Computed values

* ZrSn$_2$SiO$_8$ (P3m1), on the lattice of TiSn2SiO8: DFT (PBEsol) ⟨d$_{NN}$⟩ 1.761 Å, mean bond length between the Zr site and its 4 nearest neighbours 1.888 Å
* TiCuAl4 (Amm2), -0.5% biaxial strain in the (001) plane: CHGNet 0.3.0 (machine-learned potential) cell volume per atom 15.0 Å3/atom
* Ti$_4$N$_4$SO (Cm), +4.5% shear strain between [100] and [010]: optB88-vdW calculated smallest direct gap 1.916 eV
* BaSrHfTiO$_6$ (Pmm2): DFT-LDA (remark: doubtful) hole conductivity effective mass (directional harmonic mean) 1.205 m_0
* Nb$_2$Se$_5$ (I4/mmm), at 2 GPa: CHGNet 0.3.0 (machine-learned potential) cell volume per atom 39.9 Å3/atom
* W$_2$MoO$_9$ (Cmmm): revPBE (remark: doubtful: it includes the strain energy of another functional's geometry) E$_f$ -1.88 eV per atom
* Li$_2$Pt$_5$Zn$_5$ (Cmm2), -1% biaxial strain in the (001) plane: PET-MAD-S 1.6 (machine-learned potential) cell volume per atom 16.5 Å3/atom
* In$_8$P$_3$As$_5$ (P2): GFN1-xTB (tight binding) lowest zone-centre optic mode frequency (negative when imaginary) 25.24 1/cm
* MnCu$_2$ (Pnma), +3% uniaxial strain along [100]: DFT (PBE) net spin moment 0.00 μB/atom
* layered lithium niobite: GLLB-SC effective mass of electrons 1.83 m_0
* VF2 (P42/mnm), +1% biaxial strain in the (001) plane: DFT-LDA net spin moment 1.00 μB/atom
* Ta$_2$Si$_3$C$_5$ (P3m1): SCAN (remark: doubtful: it includes the strain energy of another functional's geometry) E$_f$ -0.10 eV per atom